{"compound": "pristine (001) facet of m-HfO2", "system": "surface Hf atom (bonded to 4 O, and to N of the adsorbate; 0.7 Å below the adsorbate-free surface's top heavy atom) beside intact adsorbed SiMe2(NMe2)2, adsorbed at an areal density of 0.95/nm²", "method": "r2SCAN+rVV10", "remark": "the surface is metastable, as it has a lower form; a bond of the surface opens", "shortest Hf-O bond distance [angstrom]": 1.92, "longest Hf–O bond [angstrom]": 2.16, "Hf–N bond length to the adsorbate [angstrom]": 2.32}